Formula  Symmetry  System  Theory  Result
rhombohedral Al<sub>5</sub>AsSb<sub>4</sub>  #160  shear strain of +1.5% between the [0001] and [11-20] directions  MACE-MPA-0 (machine-learned potential)  elastic strain energy 0.458 meV per atom; tangential stress 0.342 GPa
trigonal BaPtBiO<sub>6</sub>  #149  -1% axial strain in the [11-20] direction  MACE-MPA-0 (machine-learned potential)  elastic strain energy 0.425 meV per atom; uniaxial stress (tension positive) -0.778 GPa
orthorhombic Ca<sub>2</sub>PF  #59  (001) in-plane biaxial strain of +3%  r²SCAN+D3(BJ)  elastic strain energy 12.30 meV per atom; direction-averaged in-plane stress σ<sub>ip</sub> (positive for tension) 2.967 GPa
half-Heusler NbIrGe  -  +3% axial strain in the [111] direction  PET-OMat-S (machine-learned potential)  elastic strain energy 11.09 meV per atom; uniaxial stress (tension positive) 6.475 GPa
CsAuMgTe2  Cmme  -3% biaxial strain in the (010) plane  GGA-PBEsol  elastic strain energy 5.396 meV per atom; direction-averaged in-plane stress σ<sub>ip</sub> (positive for tension) -0.868 GPa
Li2TeIBr5  Cm  +2% uniaxial strain along [100]  PET-OMat-S+D3(BJ) (machine-learned potential)  elastic strain energy 1.341 meV per atom; uniaxial stress (tension positive) 0.743 GPa
BeSe  P42/mnm  +1% uniaxial strain along [001]  GGA-PBEsol  elastic strain energy 0.651 meV per atom; uniaxial stress (tension positive) 1.288 GPa
trigonal Al<sub>4</sub>AsSb<sub>3</sub>  #156  +3% axial strain in the [0001] direction  r²SCAN  elastic strain energy 8.911 meV per atom; uniaxial stress (tension positive) 3.395 GPa